{"formula": "bare Si(111), with adatoms and rest atoms (2×2)", "case": "surface Si atom (bonded to 4 Si; 2.0 Å below the adsorbate-free surface's top heavy atom; one of 2 alike) beside reacted BCl3 (split into BCl2 (on Si) and Cl (on Si)), coverage 0.65 per nm²", "xc": "HSE06 ΔSCF on r2SCAN+rVV10 geometries", "remark": "its lab check passed, but had no case like this; the real surface's full reconstruction is left out; other products may be lower", "E_B(Si 2p3/2) (adsorbate-free surface E_vac = 0, calibrated to one experimental line) [eV]": 103.95, "Si 2p3/2 CLS relative to the substrate component [eV]": -0.16}
{"formula": "bare β-Si3N4(10-10)", "case": "surface Si atom (bonded to 3 N, and to S of the adsorbate; 0.3 Å above the adsorbate-free surface's top heavy atom) beside intact adsorbed EtSH, coverage 0.76 per nm²", "xc": "HSE06 ΔSCF on r2SCAN+rVV10 geometries", "remark": "its lab check passed, but had no case like this", "E_B(Si 2p3/2) (adsorbate-free surface E_vac = 0, calibrated to one experimental line) [eV]": 108.12, "Si 2p3/2 CLS relative to the substrate component [eV]": 0.69}
{"formula": "hydroxylated α-Al2O3(1-102), with 4.1 terminal OH and 4.1 bridging OH per nm²", "case": "Si atom (in ClH2Si; bonded to 2 H and Cl, and to O of the surface) of reacted SiH2Cl2 (split into ClH2Si (on O) and Cl (on Al)), coverage 0.82 per nm²", "xc": "r2SCAN ΔSCF on r2SCAN+rVV10 geometries", "remark": "its lab check passed, but had no case like this; other products may be lower", "E_B(Si 2p3/2) (adsorbate-free surface E_vac = 0, calibrated to one experimental line) [eV]": 108.21}